Compound & Symmetry & Functional & Remark & Enthalpy of formation [eV/atom] & experiment \\
\hline
tetragonal CaTiAu2Ge (calcium titanium gold germanide) & I-4m2, tetragonal & hybrid DFT (HSE06) & - & -0.47 & - \\
orthorhombic Pt2ZnB (platinum zinc boride) & Imma, orthorhombic & r2SCAN+SOC & doubtful: it includes the strain energy of another functional's geometry & -0.15 & - \\
orthorhombic NaC (disodium acetylide) & Immm, orthorhombic & MS1 & - & 0.12 & Na2C2 (I41/acd): formation enthalpy = 4.1 kcal/mol \\
tetragonal MgSrZnN2 (magnesium strontium zinc nitride) & I4mm, tetragonal & DFT (LDA) & - & -0.73 & - \\
hexagonal Ba2ZnCuP2 (barium zinc copper phosphide) & P-6m2, hexagonal & DFT (PBEsol) & - & -0.76 & - \\
tetragonal Mg-Zr-Rh-In compound Mg2ZrRh4In & P4/mmm, tetragonal & hybrid DFT (HSE06) & doubtful: it includes the strain energy of another functional's geometry & -0.92 & - \\
tetragonal Zr-V-Zn compound Zr2VZn & P4/mmm, tetragonal & DFT (r2SCAN) & - & -0.05 & - \\
V3Mo3Ge2 & R32 & TM & - & -0.43 & - \\
SrMgAgZn & R3m & BEEF-vdW & - & -0.22 & - \\
tetragonal Ag-Cu-Pt compound AgCu2Pt & I-4m2, tetragonal & PET-OMat-S (machine-learned potential) & - & -0.02 & - \\
trigonal Sc3In2GaN6 (scandium indium gallium nitride) & P3m1, trigonal & r2SCAN+D3(BJ) & doubtful: it includes the strain energy of another functional's geometry & -1.10 & - \\
tetragonal Sc-Zr-Cd compound Sc2Zr2Cd & I4/mmm, tetragonal & revTPSS & doubtful: it includes the strain energy of another functional's geometry & -0.13 & - \\
monoclinic HfTaGe4 (hafnium tantalum germanide) & C2/m, monoclinic & r2SCAN+SOC & - & -0.18 & - \\
tetragonal MgCaCs2I2Br4 & I4/mmm, tetragonal & SG4 & doubtful: it includes the strain energy of another functional's geometry & -1.72 & - \\
monoclinic Rb2ThAu2S4 (rubidium thorium gold sulfide) & C2/m, monoclinic & DFT (r2SCAN) & - & -1.28 & - \\
Sn3Si2 & Imm2 & DFT (PBEsol) & - & 0.14 & - \\
rhombohedral CsIrSe2 (cesium iridium selenide) & R-3m, rhombohedral & SevenNet-l3i5 (machine-learned potential) & - & -0.54 & - \\
monoclinic La4S2TeSeH4 & C2/m, monoclinic & DFT (LDA) & doubtful: it includes the strain energy of another functional's geometry & -1.60 & - \\
rhombohedral LiCdAs (lithium cadmium arsenide) & R-3m, rhombohedral & r2SCAN+rVV10 & - & -0.39 & - \\
tetragonal CsLi2F3 (cesium lithium fluoride) & I4/mmm, tetragonal & DFT (PBEsol) & - & -2.83 & - \\
triclinic Sn3Ga3Au2CuZr3 & P-1, triclinic & hybrid DFT (HSE06) & - & -0.44 & - \\
tetragonal EuNiGe3 (europium nickel germanide) & I4mm, tetragonal & hybrid DFT (HSE06) & - & -0.51 & - \\
trigonal Co-Au-In compound CoAu2In2 & P3m1, trigonal & DFT (PBEsol) & - & -0.01 & - \\
tetragonal Ge2C3 & I-4m2, tetragonal & DFT (LDA) & doubtful: it includes the strain energy of another functional's geometry & 0.71 & - \\
Sc3Ag2 & P-3m1 & PET-OMat-S (machine-learned potential) & - & -0.06 & - \\
tetragonal K2PtBr4 (potassium bromoplatinite) & P4/mmm, tetragonal & DFT (r2SCAN) & - & -1.40 & formation enthalpy = -920.5 kJ/mol (single crystal, 298 K) \\
trigonal ordered Ti0.5Zr0.5S0.5Se1.5 & P3m1, trigonal & rVV10 & - & -1.28 & - \\
tetragonal ordered Ti2Ge0.5Si0.5 & I422, tetragonal & DFT (PBEsol) & - & -0.68 & - \\
monoclinic SnZn2Te3Se & Cm, monoclinic & hybrid DFT (HSE06) & - & -0.46 & - \\
trigonal Sr2CdI6 (strontium cadmium iodide) & P-31m, trigonal & mBEEF & doubtful: it includes the strain energy of another functional's geometry & -1.60 & - \\
tetragonal Mg-Zr-Ir compound Mg3ZrIr4 & P4/mmm, tetragonal & hybrid DFT (HSE06) & doubtful: it includes the strain energy of another functional's geometry & -0.68 & - \\
trigonal Y2N (yttrium nitride) & P-3m1, trigonal & RPA@r2SCAN & - & -1.16 & - \\